Calculated properties

## AgSn2Sb3 (Cc), neutral Sn vacancy (site 1 of 2), 36-atom cell
DFT (PBEsol) results
remark: doubtful: a label or description may not fit the structure that was computed
N(E) within ~0.4 eV of E_F: 0.253 states/eV per atom

## Mn2HfWO8 (Cmmm)
r2SCAN+rVV10 results
remark: not the ground state
net magnetic moment μ: 0.67 Bohr magnetons per atom

## BaCuSi (P-6m2), (11-20) surface, 10.3 Å film
DFT (PBEsol) results
surface energy per unit area: 0.85 J/m^2

## Ag16SiGe (C2/m)
DFT (PBEsol) results
speed of sound (shear waves, polycrystal): 1.577 km s⁻¹
Debye temperature Θ_D from the average sound velocity: 208.6 K

## Co3Ag3Cu(11-20) (R3m), 4.0 Å film
DFT (PBEsol) results
electron work function: 4.44 eV

## Ni18Al4GaSi (I4/mmm)
DFT (r2SCAN) results
net magnetic moment μ: 0.20 Bohr magnetons per atom

## PbB2Se4(100) (I422), 14.8 Å film
DFT (PBEsol) results
theoretical E_gap: 1.61 eV

## Si2GeSn (Imm2), neutral Ge vacancy, 32-atom cell, from the pure elements
DFT (PBEsol) results
formation enthalpy: 2.91 eV

## cesium bromide(11-20) (P63/mmc), 12.4 Å film
PET-OMAD-S+D3(BJ) (machine-learned potential) results
surface energy per unit area: 0.28 J/m^2

## BiMoN3 (C2/c)
DFT (r2SCAN) results
density: 6.772 g/cm³
average nearest-neighbour interatomic distance: 1.908 angstrom
a-axis length: 11.17 angstrom
lattice parameter b: 10.38 angstrom
cell length c: 6.125 angstrom
lattice angle β of the conventional cell: 106.7 °

## Sc2RuCo(110) (Fm-3m), 6.6 Å film
hybrid DFT (HSE06) results
remark: doubtful: it includes the strain energy of another functional's geometry
surface energy per unit area: 2.25 J/m^2

## ZrIrP (P-62m)
PET-MAD-S 1.6 (machine-learned potential) results
formation energy per atom: -1.21 eV per atom

## Mg2Zn3SSe4 (Imm2)
DFT (r2SCAN) results
electron band mass: 0.18 m_0

## LaYFe2CGe2(010) (Cm), 6.0 Å film
DFT (PBEsol) results
net magnetic moment μ: 0.22 Bohr magnetons per atom

## V4Ru4Ir5(100) (I4/m), 4.8 Å film
DFT (r2SCAN) results
N(E) within ~0.2 eV of E_F: 0.952 states/eV per atom
spin polarization near E_F: 5.09 %
maximum local spin moment: 0.935 μB

## BaSrLa2Cu2S6 (Amm2)
DFT (PBEsol) results
strong-absorption onset (α = 10 μm⁻¹): 2.772 eV
optical reflectivity at a wavelength of 589 nm: 26.04 %
n(589 nm): 3.079
imaginary part of the refractive index at 589 nm: 0.118
n(193 nm): 2.199
imaginary part of the refractive index at 193 nm: 1.742

## Cd2HgSSe2 (P3m1), Te replacing Se (next to 1 Cd and 3 Hg), 1 in 8
DFT (r2SCAN) results
substitution energy: 0.35 eV

## Ga3AlBAs5(010) (Cm), 7.7 Å film
WC results
ionization potential (IP): 5.06 eV

## Sr6SiSn2 (P-62m)
HISS results
theoretical E_gap: 0.15 eV

## Pd3NiSe8 (C2/m), 2D sheet, 1 layer
DFT (r2SCAN) results
ionization potential (IP): 5.54 eV

## MgGa2GeO6(010) (C2/c), 10.4 Å film
HSEsol results
remark: doubtful: it includes the strain energy of another functional's geometry
surface energy per unit area: 1.28 J/m^2

## NiAgCu3(11-20) (R3m), 3.9 Å film
r2SCAN+rVV10 results
net magnetic moment μ: 0.15 Bohr magnetons per atom

## TaRu2RhAl2 (P4mm)
rMS-RPBEl results
N(E) within ~0.4 eV of E_F: 0.408 states/eV per atom

## GeSiC3 (Imm2), B replacing C (next to 3 C), 1 in 30
DFT (LDA) results
N(E) within ~0.4 eV of E_F: 0.086 states/eV per atom

## Ba7ZrCa4Au4 (Cm), middle pair
hybrid DFT (HSE06) results
N(E) within ~0.4 eV of E_F: 0.834 states/eV per atom

## Mg4MnSTe4 (I-4)
DFT (r2SCAN) results
net magnetic moment μ: 0.50 Bohr magnetons per atom

## Sc10As3Se3 (P-62m), neutral Se vacancy, 32-atom cell, from the pure elements
DFT (r2SCAN) results
formation enthalpy: 4.52 eV

## SC16 GaAs (Pa-3), V substituting for Ga, 1 in 16
DFT (PBEsol) results
substitution energy: 1.01 eV

## hcp aluminum(10-11) (P63/mmc), 10.9 Å film
BLYP results
electron work function: 3.41 eV
expt.: Al (Fm-3m): work function 4.3 eV (approximate value)

## In2Ga2PSb3 (P3m1)
DFT (PBEsol) results
formation energy per atom: -0.10 eV per atom

## Sc8SiAs3Te4 (R-3m)
rVV10 results
N(E) within ~0.4 eV of E_F: 0.428 states/eV per atom

## La4Rh3 (I-43d)
DFT (r2SCAN) results
a-axis length: 8.989 angstrom
expt.: a = 8.922 Å (anti-Th3P4 type, 41.5 to 42.5 at% Rh, X-ray diffraction)